BaH2S4 in #4 was studied in rev-vdW-DF2, where its density equals 3.07 g/cm³ and its energy above competing phases equals 49 meV/atom.
As measured, Ca0.5Th0.5AsO4 (alloy, zircon, I41/amd) has a density of 5.489 g/cm³ (X-ray density from lattice constants). Within r2SCAN, CaThAs2O8 in #82 is found to have a density of 6.12 g/cm³ and a cohesive energy of 5.59 eV/atom.
Within r2SCAN, Li6MgO4 in Fd-3m is found to have a density of 2.14 g/cm³, an energy above competing phases of 89 meV/atom and a cohesive energy of 4.12 eV/atom.
Rh2Pb2O7 pyrochlore was studied in r2SCAN, where its density equals 9.26 g/cm³ and its cohesive energy equals 4.42 eV/atom.
Within r2SCAN, Zn3B2O6 in #58 is found to have a density of 5.00 g/cm³, an energy above competing phases of 63 meV/atom and a cohesive energy of 5.12 eV/atom.
Sn2Ru8Ta3Sc3 in #221 was studied in r2SCAN+rVV10, where its density equals 11.34 g/cm³, its energy above competing phases equals -52 meV/atom, its cohesive energy equals 6.76 eV/atom and its states at Fermi level equals 0.07 per eV per atom.
Within r2SCAN+rVV10, Li2Al2GeTe6 in C2 is found to have a density of 4.47 g/cm³, an energy above competing phases of 22 meV/atom and a cohesive energy of 3.30 eV/atom.
Within revTPSS, Cr2Si in #70 is found to have a density of 6.37 g/cm³ and a states at Fermi level of 0.76 per eV per atom.
Zr7As8 in #225 was studied in r2SCAN, where its density equals 6.42 g/cm³, its energy above competing phases equals 29 meV/atom, its cohesive energy equals 5.41 eV/atom and its states at Fermi level equals 0.43 per eV per atom.
Within r2SCAN, TlAu2P2 in #63 is found to have a density of 10.25 g/cm³, an energy above competing phases of 9 meV/atom, a cohesive energy of 3.33 eV/atom and a states at Fermi level of 0.26 per eV per atom.
Within r2SCAN+U, Ca4LaV3O13 in P21/m is found to have a density of 3.76 g/cm³ and an energy above competing phases of -14 meV/atom.
Within r2SCAN+U+rVV10, CoO2 in #162 is found to have a density of 3.04 g/cm³ and an energy above competing phases of 460 meV/atom.
Sn3Hf2Sc3 in #63 was studied in r2SCAN, where its density equals 7.85 g/cm³, its energy above competing phases equals 29 meV/atom, its cohesive energy equals 4.92 eV/atom and its states at Fermi level equals 0.53 per eV per atom.
Within r2SCAN+D4, RaBON in #161 is found to have a density of 6.73 g/cm³ and an energy above competing phases of 1 meV/atom.
Within r2SCAN, PdNi3Si4 in #11 is found to have a density of 6.48 g/cm³, an energy above competing phases of 31 meV/atom, a cohesive energy of 5.04 eV/atom and a states at Fermi level of 0.27 per eV per atom.
Within rev-vdW-DF2, TlGa7Br8Cl8 in P1 is found to have a density of 3.70 g/cm³ and an energy above competing phases of 86 meV/atom.